Crystal	Space group	Theory	Result
triclinic MgSr6Te8O22	#1	r2SCAN	⟨V_Bader⟩(Sr) 17.4 Å^3; ⟨V_Bader⟩(Mg) 5.6 Å^3; ⟨V_Bader⟩(Te) 22.0 Å^3; ⟨V_Bader⟩(O) 16.4 Å^3
orthorhombic Ni6Sc3P5	#59	r2SCAN	electronic density of states at the Fermi level N(EF) 0.54 per eV per atom
monoclinic Pd2Ca3Sr2	#12	r2SCAN	electronic density of states at the Fermi level N(EF) 0.43 per eV per atom
trigonal Bi2Ba3	#164	HSE06	calculated direct band gap 0.81 eV; calculated band-gap energy (incl. SOC) 0.38 eV; calculated minimum vertical band gap in the presence of SOC 0.61 eV
orthorhombic AlZr2Se	#63	r2SCAN	volume 20.1 Å³/atom
monoclinic C2H4N8O2Zn	#15	r2SCAN+rVV10	second-order elastic constant C46 11.3 GPa
SrGa12O19	P63mc	HSE06	calculated energy band gap 3.98 eV
trigonal Ga2Ir2LaSr	#164	r2SCAN	second-order elastic constant C11 138 GPa; second-order elastic constant C12 123 GPa; second-order elastic constant C13 56.1 GPa; second-order elastic constant C33 82.0 GPa; second-order elastic constant C44 22.2 GPa; second-order elastic constant C14 -5.7 GPa